Calculated properties

- Nb2IrAl3(10-10) surface [P63/mmc, No. 194], 13.4 Å thick layer: r²SCAN density of states within about 0.2 eV of the Fermi level 0.459 states/eV per atom
- HfZrSn [Pnma], (010) surface, 9.6 Å film: GGA-PBEsol work function 4.20 eV
- Zr3RhPd2Al3 [P-62m]: GGA-PBEsol elastic constant C33 147.0 GPa, elastic constant C44 74.62 GPa, Poisson's ratio (Hill average) 0.394, longitudinal speed of sound in a polycrystal 5.210 km/s, transverse speed of sound in a polycrystal 2.183 km/s, elastic Debye temperature 284.6 K
- ZrSi2 [C2/c, No. 15], lithium substitutional on silicon (next to 4 Si and 4 Zr), 1 out of 20: GGA-PBEsol density of states within about 0.4 eV of the Fermi level 0.237 states/eV per atom
- La6NiSn2 [Fm-3m, No. 225]: GGA-PBEsol volume 29.3 Å³ per atom
- Y3N2(11-20) surface [R-3m, No. 166], 5.2 Å thick layer: HSE06 density of states within about 0.2 eV of the Fermi level 0.555 states/eV per atom
- Ba6GaSb2 [P31m, No. 157], neutral interstitial boron atom, supercell of 27 atoms: r²SCAN density of states within about 0.4 eV of the Fermi level 0.691 states/eV per atom
- Ti2MoAl3(100) surface [Cmmm, No. 65], 4.1 Å thick layer: EAM (force field) surface energy 1.30 J/m²
- HgZn4Se2Te3 [R3m, No. 160]: MACE-MPA-0 (machine-learned potential) volume 28.8 Å³ per atom
- WCu5PtNi [I4mm, No. 107]: GGA-PBEsol density 12.69 g/cm³, mean distance to the nearest neighbour 2.539 Å, lattice constant a 5.273 Å, lattice constant c 14.22 Å, mean distance from Pt to its 12 nearest neighbours 2.604 Å, mean distance from Cu to its 12 nearest neighbours 2.595 Å
- MgSc2Ni [P4/mmm], (110) surface, 9.0 Å film: GGA-PBEsol work function 3.44 eV
- hcp Ru [P63/mmc]: r²SCAN lattice constant a 2.705 Å, lattice constant c 4.257 Å, density 12.44 g/cm³, mean distance to the nearest neighbour 2.640 Å, shortest distance between two atoms 2.640 Å [measured: a = 2.706 Å (close-packed hexagonal, 298 K), density = 12.2 g/cm³ (hcp, 293 K)]
- Sc3Zr3MnSb2 [P-62m, No. 189], rhenium substitutional on manganese, doped with 16.7% rhenium: BLYP density of states within about 0.4 eV of the Fermi level 1.115 states/eV per atom, spin polarisation near the Fermi level 10.83 %, net spin moment of the cell 8.62 μB, largest spin moment on one atom 1.931 μB
- PbSnS2(010) surface [C2/m, No. 12], 12.3 Å thick layer: r²SCAN mean distance to the nearest neighbour 2.663 Å, distance between the film's outermost nuclei 11.16 Å, shortest distance between two atoms 2.615 Å
- Co2Ag2Cu [R3m, No. 160]: r²SCAN net magnetic moment 0.76 μB per atom
- Y4BiAs2Se [P2/m, No. 10], neutral arsenic monovacancy (site 2 of 2), supercell of 32 atoms: r²SCAN mean outward shift of the defect site's first shell of neighbours 0.035 Å, largest shift of a host atom 0.039 Å